We ran r2SCAN meta-GGA on Sn$_{3}$Mg$_{5}$K$_{2}$ (I4/mmm) (remark: metallic, and in good metals electrons carry most of the heat) and found that its bulk over shear modulus is 2.18, its longitudinal sound speed is 3.54 km/s, its transverse sound speed is 1.89 km/s, its mean sound speed is 2.11 km/s, its Debye temperature is 205 K and its minimum lattice thermal conductivity is 0.43 W/(m K). When InTlNa$_{2}$Se$_{4}$ (I$\bar{4}$) is calculated with r²SCAN+rVV10, the electrons per atom (filled shells, Se 4p) is 4.7 and the band centre from the valence band top (filled shells, Se 4p) is -1.51 eV. We ran r2SCAN meta-GGA on Pd$_{6}$GeSb (P4/mmm) and found that its field gradient Vzz (Ge) is -1.19 ×10²¹ V/m², its field gradient's asymmetry (Ge) is 0.00, its quadrupole coupling size (Ge) is 5.65 MHz, its highest NQR line (Ge) is 0.942 MHz, its field gradient Vzz (Sb) is 3.42 ×10²¹ V/m² and its field gradient's asymmetry (Sb) is 0.00. When Ta$_{2}$SrBa$_{3}$O$_{9}$ (P6$_{3}$/m) is calculated with r2SCAN meta-GGA, the quadrupole coupling size (Ta) is 1101 MHz and the highest NQR line (Ta) is 236 MHz. We ran r2SCAN meta-GGA on Rh$_{2}$SrB$_{2}$N (I4/mmm) and found that its colour CIELAB (L*) is 73, its colour CIELAB (a*) is 2, its colour CIELAB (b*) is -1 and its colour CIELAB (C*) is 2. We ran r2SCAN meta-GGA on Ag$_{3}$PtSr$_{3}$ (C2/m) and found that its mean Bader charge (Sr) is 1.35 e, its mean Bader charge (Pt) is -1.33 e and its mean Bader charge (Ag) is -0.91 e. We ran r²SCAN+rVV10 on orthorhombic BaBr2 (Pnma) and found that its computed least direct gap is 4.66 eV. When NiLa$_{4}$Te (P2$_{1}$/m) is calculated with r2SCAN meta-GGA, the nearest neighbours (La–Ni) is 2.71 Å and the nearest neighbours (La–Te) is 3.33 Å. We ran HSE06 hybrid DFT on ErMnO3 (P63cm) (remark: 4f moments left out) and found that its sizes of the largest moments within atomic spheres (Mn) is 3.26 μB. Experiment gives it an ordered moment of 3.5 μB (hexagonal, for Mn, 4.2 K). We ran r2SCAN meta-GGA on Pt$_{2}$FeZr$_{5}$ (Pbam) and found that its states at the Fermi level per eV per atom of its element (Zr 4d) is 1.10, its states at the Fermi level per eV per atom of its element (Fe 3d) is 0.29 and its states at the Fermi level per eV per atom of its element (Pt 5d) is 0.23. When Cu$_{4}$NaS$_{4}$ (P$\bar{3}$m1) is calculated with r2SCAN meta-GGA, the permittivity at 633 nm (ε1) is 4.6 and the permittivity at 633 nm (ε2) is 0.69. We ran r2SCAN meta-GGA on Ag$_{14}$PtPd (Amm2) and found that its states at the Fermi level is 0.30 per eV per atom. When SnNp$_{3}$Cs$_{3}$Se$_{8}$ (R$\bar{3}$m) is calculated with r²SCAN+rVV10, the states at the Fermi level is 0.31 per eV per atom. We ran r2SCAN meta-GGA on SnCoRh$_{2}$ (I4/mmm) and found that its log moment slope with log volume is 0.82 and its hydrostatic bulk modulus is 195 GPa. We ran r²SCAN+rVV10 on Au$_{2}$SrBa$_{3}$ (C2/m) and found that its resistivity times mean free path along worst axis is 39.1 ×10⁻¹⁶ Ω m² and its spin polarisation of current is 2 %. When VTiNiS$_{4}$ (Cm) is calculated with r2SCAN meta-GGA, the field gradient Vzz (Ni) is -2.66 ×10²¹ V/m², the field gradient's asymmetry (Ni) is 0.88, the quadrupole coupling size (Ni) is 10.4 MHz, the highest NQR line (Ni) is 5.84 MHz, the field gradient Vzz (Ti) is -1.98 ×10²¹ V/m² and the field gradient's asymmetry (Ti) is 0.40. When La$_{4}$N$_{3}$F (Cmmm) is calculated with r2SCAN meta-GGA, the mean Bader basin volume (La) is 21.1 Å³, the mean Bader basin volume (N) is 16.4 Å³ and the mean Bader basin volume (F) is 12.7 Å³. When Zn$_{2}$AsI (I$\bar{4}$2d) is calculated with r²SCAN+rVV10, the energy of formation is -0.38 eV/atom. When Ta2Rh5Al (Pbam) is calculated with r2SCAN meta-GGA, the energy of formation is -0.79 eV/atom. We ran r2SCAN meta-GGA on Gd3AlVS7 (P63) and found that its gap slope with pressure is 11.8 meV/GPa, its computed gap slope with log volume is -0.77 eV, its computed least direct gap slope with log volume is -0.82 eV, its log moment slope with log volume is 0.03 and its hydrostatic bulk modulus is 65.2 GPa. When TaGaBaO$_{5}$ (C2/c) is calculated with r2SCAN meta-GGA (remark: elastically unstable), the elastic constant (C44) is -3.8 GPa, the elastic constant (C55) is 91.9 GPa, the elastic constant (C66) is 54.1 GPa, the elastic constant (C15) is 65.9 GPa, the elastic constant (C25) is 14.6 GPa and the elastic constant (C35) is -21.6 GPa. When CsGa(SeO4)2 (P-3) is calculated with r2SCAN meta-GGA, the electrons per atom (filled shells, Cs 5p) is 6.0, the band centre from the valence band top (filled shells, Cs 5p) is -5.10 eV, the electrons per atom (filled shells, Ga 4s) is 0.5, the band centre from the valence band top (filled shells, Ga 4s) is -7.13 eV, the electrons per atom (filled shells, Ga 4p) is 0.8 and the band centre from the valence band top (filled shells, Ga 4p) is -5.19 eV. When ZnRh$_{3}$Mg$_{2}$ (Cmmm) is calculated with r2SCAN meta-GGA, the elastic constant (C44) is 90.9 GPa, the elastic constant (C55) is 87.7 GPa and the elastic constant (C66) is 52.3 GPa. We ran r2SCAN meta-GGA on Al$_{3}$Ir$_{4}$Ta (P4/mmm) (remark: metallic, and in good metals electrons carry most of the heat) and found that its bulk over shear modulus is 1.79, its longitudinal sound speed is 5.51 km/s, its transverse sound speed is 3.11 km/s, its mean sound speed is 3.46 km/s, its Debye temperature is 428 K and its minimum lattice thermal conductivity is 1.1 W/(m K).